DFT results

Sn2Te3 (space group P-1, no. 2) by HSE06 -> computed band gap 0.36 eV
LaSnBi (space group Cmcm, no. 63) by r2SCAN+rVV10 -> wavelength (dip in reflectance) 520 nm, reflectance (dip in reflectance) 46 %
HgSe (mercuric selenide) (space group P6_3/m, no. 176) by r2SCAN+rVV10 -> permittivity at 633 nm (ε1) 8.0, permittivity at 633 nm (ε2) 3.4
Mo3Cr3B4 (space group Amm2, no. 38) by r²SCAN (remark: metallic, and in good metals electrons carry most of the heat) -> bulk over shear modulus 1.37, longitudinal sound speed 7.94 km/s, transverse sound speed 4.83 km/s, mean sound speed 5.34 km/s, Debye temperature 732 K, minimum lattice thermal conductivity 2.1 W/(m K)
YBS3 (space group P2_1/c, no. 14) by r²SCAN -> volume 19.4 Å³ per atom
Li3CeU2Se6 (space group C2/m, no. 12) by HSE06 -> computed band gap 0.80 eV
Y2CoNiSi4 (space group Amm2) by r²SCAN -> volume 16.1 Å³ per atom
C36H34N2NiO6 (space group P-1) by r2SCAN+rVV10 -> field gradient Vzz (N) -6.98 ×10²¹ V/m², field gradient's asymmetry (N) 0.10, quadrupole coupling size (N) 3.45 MHz, highest NQR line (N) 2.67 MHz, field gradient Vzz (Ni) 3.48 ×10²¹ V/m², field gradient's asymmetry (Ni) 0.83
Ba4Mn3TiO12 (space group R-3m, no. 166) by r2SCAN+U -> electrons per atom (filled shells, O 2p) 5.1, band centre from the valence band top (filled shells, O 2p) -2.14 eV
Ca2ScRh7P3 (space group I-4m2, no. 119) by r²SCAN -> quadrupole coupling size (Sc) 3.73 MHz, highest NQR line (Sc) 0.800 MHz
BiRhTeO6 (space group P-31c, no. 163) by r²SCAN -> hole mass (in the ab plane) 2.7 m_e, hole mass (along c) 1.3 m_e
ordered ScTe0.5Se0.5 (space group R-3m, no. 166) by r²SCAN -> nearest neighbours (Sc–Se) 2.69 Å, nearest neighbours (Sc–Te) 3.00 Å